First-principles data

1. Rb<sub>4</sub>AuO (#63): r²SCAN+rVV10 nearest neighbours (Rb–O) 2.60 Å, nearest neighbours (Rb–Au) 3.58 Å
2. Sc<sub>4</sub>Zr<sub>3</sub>TaN<sub>8</sub> (#166): DFT-r2SCAN states at the Fermi level per eV per atom of its element (Sc 3d) 0.27, states at the Fermi level per eV per atom of its element (Zr 4d) 0.46, states at the Fermi level per eV per atom of its element (Ta 5d) 0.82, states at the Fermi level per eV per atom of its element (N 2p) 0.098
3. Ca<sub>2</sub>N<sub>2</sub>Se (#2): DFT-HSE06 sizes of the largest moments within atomic spheres (N) 0.33 μB
4. Y<sub>2</sub>Ni<sub>3</sub>RhAs<sub>4</sub> (#115): DFT-r2SCAN absorption of a small sphere in water (400 to 700 nm) 17 μm²/μm³, absorption of a small sphere in water (700 to 1350 nm) 6.1 μm²/μm³
5. RbCu<sub>2</sub>VS<sub>4</sub> (#40): DFT-r2SCAN bulk over shear modulus 1.98, longitudinal sound speed 3.46 km/s, transverse sound speed 1.90 km/s, mean sound speed 2.12 km/s, Debye temperature 222 K, minimum lattice thermal conductivity 0.50 W/(m K)
6. URb₃I₂Br₆ (#12): r²SCAN+U hole mass (along b) 3.6 m_e, hole mass (at 3° from c) 8.6 m_e, hole mass (at 3° from the normal to the bc plane) 30 m_e
7. La2CuMnS5 (Cmc21): DFT-r2SCAN quadrupole coupling size (Mn) 10.3 MHz, highest NQR line (Mn) 2.79 MHz
8. NbFeNiAl (#216): DFT-r2SCAN colour CIELAB (L*) 77, colour CIELAB (a*) 1, colour CIELAB (b*) -2, colour CIELAB (C*) 3
9. SrFeGa<sub>3</sub> (#221): DFT-r2SCAN field gradient Vzz (Sr) 0.00 ×10²¹ V/m², field gradient Vzz (Fe) 0.00 ×10²¹ V/m², field gradient Vzz (Ga) -15.2 ×10²¹ V/m², field gradient's asymmetry (Ga) 0.00, quadrupole coupling size (Ga) 63.0 MHz, highest NQR line (Ga) 31.5 MHz
10. CaLaAuTe<sub>3</sub> (#12): r²SCAN+rVV10 volume 32 Å³ per atom
11. Ba<sub>6</sub>RhP<sub>2</sub>I<sub>3</sub> (#12): r²SCAN + spin-orbit coupling valence spin splitting 0.00 meV, valence spin splitting coefficient α 0.00 eV Å, conduction spin splitting 0.00 meV, conduction spin splitting coefficient α 0.00 eV Å
12. FrBe<sub>4</sub>As<sub>3</sub> (#123): DFT-HSE06 computed band gap 1.1 eV
13. RhAl<sub>5</sub> (#51): DFT-r2SCAN states at the Fermi level 0.23 per eV per atom
14. Eu<sub>2</sub>SnBr<sub>6</sub> (#166): r²SCAN+rVV10 electrons per atom (filled shells, Br 4p) 5.3, band centre from the Fermi level (filled shells, Br 4p) -4.63 eV
15. C16H16Cl4N2O6U (P-1): r²SCAN+rVV10 bulk modulus 18 GPa
16. Cu2PdAl (F-43m): DFT-r2SCAN energy of formation -0.4 eV per atom